{"compound": "Na2Tl5Ag3Mg2Hg2S14", "space_group": "C222", "method": "r2SCAN", "mass density [g/cm³]": 5.26, "cohesive energy of the solid [eV per atom]": 2.93}
{"compound": "Tl2ReTc3O16", "space_group": "I-4", "method": "r2SCAN+rVV10", "mass density [g/cm³]": 5.79, "ΔE vs. competing phases [meV atom⁻¹]": 31, "cohesive energy of the solid [eV per atom]": 4.95}
{"compound": "K40Cu7PO16Se8", "space_group": "Fmm2", "method": "r2SCAN", "mass density [g/cm³]": 2.49, "ΔE vs. competing phases [meV atom⁻¹]": 48, "cohesive energy of the solid [eV per atom]": 3.07}
{"compound": "Ta3In", "space_group": "P4/nmm", "method": "r2SCAN", "mass density [g/cm³]": 14.13, "cohesive energy of the solid [eV per atom]": 6.48, "density of states at the Fermi level [per eV per atom]": 0.768}
{"compound": "Mg2MoB4", "space_group": "R-3m", "method": "LDA", "mass density [g/cm³]": 4.29, "ΔE vs. competing phases [meV atom⁻¹]": 74, "density of states at the Fermi level [per eV per atom]": 0.20}
{"compound": "Cs3ZnCl5", "space_group": "I4/mcm", "method": "r2SCAN", "mass density [g/cm³]": 3.42, "ΔE vs. competing phases [meV atom⁻¹]": -6, "cohesive energy of the solid [eV per atom]": 3.16}
{"compound": "Ag4TeO5", "space_group": "C2/c", "method": "r2SCAN", "mass density [g/cm³]": 7.75, "ΔE vs. competing phases [meV atom⁻¹]": 10, "cohesive energy of the solid [eV per atom]": 3.34}
{"compound": "RuAl2", "space_group": "I4/mmm", "experiment": "RuAl2 (Fddd): density = 6.206 g/cm³ (X-ray)", "method": "r2SCAN", "mass density [g/cm³]": 6.26, "cohesive energy of the solid [eV per atom]": 5.24, "density of states at the Fermi level [per eV per atom]": 0.035}
{"compound": "HgSbTeF7", "space_group": "P-1", "method": "r2SCAN+rVV10", "mass density [g/cm³]": 5.89, "ΔE vs. competing phases [meV atom⁻¹]": 50, "cohesive energy of the solid [eV per atom]": 3.32, "density of states at the Fermi level [per eV per atom]": 0.03}
{"compound": "LiCuTe", "space_group": "F-43m", "method": "r2SCAN+rVV10", "mass density [g/cm³]": 5.57, "ΔE vs. competing phases [meV atom⁻¹]": 84, "cohesive energy of the solid [eV per atom]": 3.29}
{"compound": "NbFe2", "space_group": "Fd-3m", "method": "r2SCAN", "mass density [g/cm³]": 8.29, "ΔE vs. competing phases [meV atom⁻¹]": 8, "cohesive energy of the solid [eV per atom]": 5.27, "density of states at the Fermi level [per eV per atom]": 1.07}
{"compound": "CaPbCdHfO6", "space_group": "R3", "method": "r2SCAN", "mass density [g/cm³]": 7.63, "ΔE vs. competing phases [meV atom⁻¹]": 42, "cohesive energy of the solid [eV per atom]": 5.28}
{"compound": "β-AgI", "space_group": "P63mc", "experiment": "density = 5.683 g/cm³ (α, hexagonal, 293 K); AgI (phase not stated): cohesive energy = 108.3 kcal/mol", "method": "r2SCAN+rVV10", "mass density [g/cm³]": 5.63, "ΔE vs. competing phases [meV atom⁻¹]": 22, "cohesive energy of the solid [eV per atom]": 2.56}
{"compound": "ScCu", "space_group": "Pnma", "method": "r2SCAN", "mass density [g/cm³]": 5.11, "ΔE vs. competing phases [meV atom⁻¹]": 26, "cohesive energy of the solid [eV per atom]": 4.21, "density of states at the Fermi level [per eV per atom]": 0.76}
{"compound": "Hf3TaTl2B6", "space_group": "P3m1", "method": "r2SCAN", "mass density [g/cm³]": 12.54, "cohesive energy of the solid [eV per atom]": 6.38, "density of states at the Fermi level [per eV per atom]": 0.228}
{"compound": "Pr9In2As8", "space_group": "R-3m", "method": "r2SCAN+rVV10", "mass density [g/cm³]": 6.52, "density of states at the Fermi level [per eV per atom]": 0.162}
{"compound": "Ni3Si2", "space_group": "Pnma", "experiment": "Ni3Si2 (orthorhombic, Cmc21): density = 6.71 g/cm³ (calculated from X-ray lattice constants)", "method": "PBEsol", "mass density [g/cm³]": 6.73, "ΔE vs. competing phases [meV atom⁻¹]": 44, "density of states at the Fermi level [per eV per atom]": 0.54}
{"compound": "Bi2Mo3O12", "space_group": "Pbcn", "experiment": "Bi2Mo3O12 (α, monoclinic, P21/c): density = 6.14 g/cm³ (pycnometry)", "method": "r2SCAN", "mass density [g/cm³]": 4.02, "ΔE vs. competing phases [meV atom⁻¹]": 23, "cohesive energy of the solid [eV per atom]": 5.15}
{"compound": "Al2WO6", "space_group": "P-31m", "method": "r2SCAN", "mass density [g/cm³]": 6.62, "ΔE vs. competing phases [meV atom⁻¹]": 35, "cohesive energy of the solid [eV per atom]": 6.41}
{"compound": "Sr16Ca7AlW7SbO48", "space_group": "P1", "method": "r2SCANh", "mass density [g/cm³]": 5.97, "ΔE vs. competing phases [meV atom⁻¹]": 15}
{"compound": "Ba3TiO5", "space_group": "P4/ncc", "method": "r2SCAN", "mass density [g/cm³]": 5.57, "ΔE vs. competing phases [meV atom⁻¹]": -11, "cohesive energy of the solid [eV per atom]": 5.96}
{"compound": "SrCaO2", "space_group": "R-3m", "method": "r2SCAN+rVV10", "mass density [g/cm³]": 4.34, "ΔE vs. competing phases [meV atom⁻¹]": 28, "cohesive energy of the solid [eV per atom]": 5.60}
{"compound": "Ag23PbTcSb7O32", "space_group": "C2", "method": "r2SCAN", "mass density [g/cm³]": 7.68, "ΔE vs. competing phases [meV atom⁻¹]": 44, "cohesive energy of the solid [eV per atom]": 3.66}
{"compound": "Ta3V6Hg2B16", "space_group": "R-3m", "method": "r2SCAN", "mass density [g/cm³]": 9.28, "ΔE vs. competing phases [meV atom⁻¹]": 73, "cohesive energy of the solid [eV per atom]": 6.29, "density of states at the Fermi level [per eV per atom]": 0.36}